Q: What does r²SCAN give for MoPdB2 (Pnma, no. 62)?
A: The average volume per atom is 10.7 A^3/atom.

Task: estimate the r²SCAN result for Ta2Cr3C2N3 (P3m1) (-0.75% biaxial strain in the (0001) plane).
Answer: lattice strain perpendicular to the (0001) planes 0.315 %

Task: estimate the TM result for Mo4RuPt2Ni (Amm2).
Answer: density of states N(E) averaged over approximately EF ± 0.2 eV 0.976 states/eV per atom

Task: estimate the HSE result for W2Ta3Ni (P4/mmm, no. 123) ([001]–[100] shear strain: +6.75%).
Answer: density of states N(E) averaged over approximately EF ± 0.2 eV 0.692 states/eV per atom, strain energy 16.78 meV/atom and shear stress τ 4.980 GPa

Task: estimate the WC result for YbAu2 (P6/mmm, no. 191).
Answer: calculated band gap 0.00 eV

Q: What does GGA-PBEsol give for La3AuO6 (P2/m, no. 10)?
A: The Debye temperature (elastic) is 334.0 K.

Task: estimate the r²SCAN+D3(BJ) result for Ba4ZrTaRu2O12 (R-3m, no. 166).
Answer: magnetic moment per atom 0.15 μB/atom

Q: What does PET-MAD-S 1.6 (machine-learned potential) give for Pb3Sn2HgTe6 (C2/m)?
A: The lowest ω_opt(Γ) (< 0 if imaginary) is 21.35 cm^-1.

Task: estimate the SevenNet-0 (machine-learned potential) result for TaWCo6 (I4mm).
Answer: average volume per atom 11.9 A^3/atom

Q: What does optB88-vdW give for HAlS2 (Pmn2_1, no. 31)?
A: The calculated lowest direct bandgap is 1.804 eV.

Task: estimate the DFT-LDA result for ScB3N4 (Cm).
Answer: calculated band gap 0.16 eV

Task: estimate the WC result for ordered Co2Sn0.5Ge0.5 (Pmc2_1, no. 26) (remark: doubtful: it includes the strain energy of another functional's geometry).
Answer: formation energy from the elements -0.04 eV/atom